Computed values

According to HSE06 on r2SCAN geometries, an O atom (neighbours Ga at 1.83 Å (which has 4 O), Zn at 1.93 Å (4 O), Zn at 1.98 Å (5 O); 3.64 Å from the defect) at an O vacancy with one H 4.0 Å away (charge -1; as H on metal; the missing O was bonded to 1 In, 1 Ga and 1 Zn; the metals nearest to the vacant site are Ga at 1.4 Å, In at 1.7 Å, Zn at 2.2 Å, Zn at 3.3 Å and In at 3.5 Å) in amorphous InGaZnO4 (remark: such values missed their lab check; a learned potential made the glass; metals trap two of the electrons, and in HSE06 such forms are almost never as stable as charge +1) has a quadrupole coupling C_Q of ¹⁷O of 4.58 MHz and a field-gradient asymmetry η of 0.39.
According to r²SCAN, an O atom (bonded to 3 In and 1 Ga; 2.89 Å from the defect) at an O vacancy with one H 4.4 Å away (charge +1; as H on metal; the missing O was bonded to 1 In and 2 Ga; the metals nearest to the vacant site are Ga at 2.1 Å, Ga at 2.5 Å, In at 2.7 Å, In at 3.1 Å and Ga at 3.2 Å) in a-InGaO (In:Ga = 2:1) (remark: such values missed their lab check; a learned potential made the glass) has a quadrupole coupling C_Q of ¹⁷O of 3.39 MHz and a field-gradient asymmetry η of 0.82.
At the r²SCAN level, an O atom (bonded to 1 In and 3 Zn; 3.12 Å from the defect) at an O vacancy holding two H (charge 0; as two H on metals; the missing O was bonded to 2 In and 1 Zn; nearest metals Zn at 1.8 Å, In at 1.9 Å, In at 2.4 Å, In at 3.1 Å and Zn at 3.6 Å) in a-InZnO (In:Zn = 1:2) (remark: such values missed their lab check; a learned potential made the glass) shows a quadrupole coupling C_Q of ¹⁷O of -2.15 MHz and a field-gradient asymmetry η of 0.64.
At the HSE06 on r2SCAN geometries level, an O atom (bonded to 3 Ga; 2.79 Å from the defect) at an O vacancy (charge +2; the missing O was bonded to 3 Ga; nearest metals Ga at 1.9 Å, Ga at 2.2 Å, Ga at 2.9 Å, Ga at 3.0 Å and Ga at 3.2 Å) in amorphous Ga2O3 (remark: such values missed their lab check; a learned potential made the glass; includes a lasting rearrangement of the glass) shows a quadrupole coupling C_Q of ¹⁷O of 5.43 MHz.
According to LAK on r2SCAN geometries, an O atom (bonded to 2 Ga and 1 Zn; to 1 In, 2 Ga and 1 Zn without the defect; 2.59 Å from the defect) at interstitial H (charge -1; as a hydroxyl; nearest metals Zn at 2.4 Å, Ga at 2.5 Å, In at 2.6 Å, Zn at 2.7 Å and Zn at 2.7 Å) in amorphous phase of In-Ga-Zn-O with 1:4:1 cation stoichiometry (remark: such values missed their lab check; a learned potential made the glass; it may ionize in a larger cell; metals trap two of the electrons, and in HSE06 such forms are almost never as stable as charge +1) has a quadrupole coupling C_Q of ¹⁷O of 1.57 MHz.
According to LAK on r2SCAN geometries, an O atom (bonded to 2 In and 2 Zn; 3.13 Å from the defect) at an O vacancy with one H 2.7 Å away (charge -1; as H on metal; the missing O was bonded to 2 In and 2 Zn; the metals nearest to the vacant site are In at 1.7 Å, Zn at 1.9 Å, In at 2.0 Å, Zn at 2.7 Å and Ga at 3.6 Å) in amorphous In-Ga-Zn oxide (In:Ga:Zn = 5:1:6) (remark: such values missed their lab check; a learned potential made the glass; it may ionize in a larger cell; metals trap two of the electrons, and in HSE06 such forms are almost never as stable as charge +1) has a quadrupole coupling C_Q of ¹⁷O of 1.83 MHz.
At the HSE06 on r2SCAN geometries level, an O atom (bonded to 1 In, 1 Ga and 1 Zn; 3.65 Å from the defect) at interstitial H (charge +1; as a hydroxyl; nearest metals Zn at 2.5 Å, In at 2.7 Å, Zn at 2.7 Å, In at 2.8 Å and Ga at 3.1 Å) in amorphous phase of In-Ga-Zn-O with 2:3:1 cation stoichiometry (remark: such values missed their lab check; a learned potential made the glass; includes a lasting rearrangement of the glass) shows a quadrupole coupling C_Q of ¹⁷O of 4.77 MHz.
According to r²SCAN, an O atom (bonded to 2 In and 1 Ga; 3.06 Å from the defect) at interstitial H (charge -1; as a hydroxyl; nearest metals Ga at 2.5 Å, Ga at 2.6 Å, In at 2.6 Å, Ga at 2.8 Å and In at 2.8 Å) in a-InGaO (In:Ga = 1:2) (remark: such values missed their lab check; a learned potential made the glass; metals trap two of the electrons, and in HSE06 such forms are almost never as stable as charge +1; includes a lasting rearrangement of the glass) has a quadrupole coupling C_Q of ¹⁷O of 6.21 MHz and a field-gradient asymmetry η of 0.50.
At the HSE06 on r2SCAN geometries level, an O atom (bonded to 4 Zn; 3.37 Å from the defect) at an O vacancy (charge +2; the missing O was bonded to 4 Zn; nearest metals Zn at 2.1 Å, Zn at 2.4 Å, Zn at 2.5 Å, Zn at 2.5 Å and Zn at 3.0 Å) in a-GaZnO (Ga:Zn = 1:5) (remark: such values missed their lab check; a learned potential made the glass) shows a quadrupole coupling C_Q of ¹⁷O of 1.51 MHz.
At the LAK on r2SCAN geometries level, an O atom (bonded to 2 Ga and 2 Zn; 3.80 Å from the defect) at an O vacancy (charge +2; the missing O was bonded to 1 Ga and 2 Zn; nearest metals Zn at 1.9 Å, Ga at 2.4 Å, Zn at 2.4 Å, Ga at 2.7 Å and Zn at 2.8 Å) in a-GaZnO (Ga:Zn = 1:1) (remark: such values missed their lab check; a learned potential made the glass) shows a quadrupole coupling C_Q of ¹⁷O of -1.54 MHz.
At the HSE06 on r2SCAN geometries level, an O atom (bonded to 1 In, 1 Ga and 2 Zn at 1.86 to 2.14 Å) in amorphous phase of In-Ga-Zn-O with 1:1:2 cation stoichiometry (defect-free, melt-quenched sample 7) (remark: such values missed their lab check; a learned potential made the glass) shows a quadrupole coupling C_Q of ¹⁷O of -4.18 MHz.
According to r²SCAN, an O atom (bonded to 3 Ga at 1.81 to 2.03 Å) in a-GaZnO (Ga:Zn = 1:2) (defect-free, melt-quenched sample 5) (remark: such values missed their lab check; a learned potential made the glass; the sign means little, as η is near 1) has a quadrupole coupling C_Q of ¹⁷O of 4.06 MHz and a field-gradient asymmetry η of 0.99.